Simulation summary

bismuth selenide [No. 56]; DFT (PBEsol) (remark: doubtful); average electron effective mass 0.37 m_e; vs experiment: Bi2Se3 (trigonal, R-3m): electron mass 0.15 m_e (density-of-states)
PdTe2Br6 [No. 2]; HSEsol; average electron effective mass 0.78 m_e
CsSbTe2 [No. 160], +1.2% shear deformation between [0001] and [11-20]; r2SCAN meta-GGA; average electron effective mass 0.16 m_e
Y4Hf3Zr3O18 [No. 8], 2.5 GPa; MS2 (remark: doubtful); average electron effective mass 0.91 m_e
ordered Si0.5Ge2.5N4 [No. 6]; DFT-LDA; average electron effective mass 0.31 m_e
C28H16N2 [C2/c], +2.4% shear strain between [010] and [001]; rVV10 (remark: doubtful: the cell isn't fully relaxed); average electron effective mass 4.18 m_e
Ag2Bi2O2SSe [No. 99]; DFT-LDA; average electron effective mass 0.20 m_e
Cs3RbO2 [P-4m2]; HSE06 hybrid DFT; average electron effective mass 0.36 m_e
indium monoxide [No. 71]; r2SCAN meta-GGA; average electron effective mass 0.15 m_e
ZrSnPt2S8 [No. 12]; r2SCAN meta-GGA; average electron effective mass 0.39 m_e
C4H8N3O4As [P1], at 1 GPa; N12 (remark: doubtful); average electron effective mass 4.75 m_e
NiCdF6 [No. 148]; PBEsol+U; average electron effective mass 3.86 m_e